First-principles data

CuAl2 [I4/mcm, No. 140], interstitial C paired with Ti substituting for Al, θ phase structure, 96-site supercell, 4.03 Å apart, sharing no host neighbours, C beside 4 Al by r²SCAN -> d_min(C-Al) 1.94 Å
TiAl3 [I4/mmm], C migration by the interstitial mechanism, at the highest saddle for diffusion within the (001) plane, C next to 4 Al and 2 Ti by r²SCAN -> d_min(C-Al) 1.86 Å, d_min(C-Ti) 2.19 Å, separation of the carbon atom from the closest ideal C-neighboring aluminum lattice site 1.39 Å, C jump distance 2.95 Å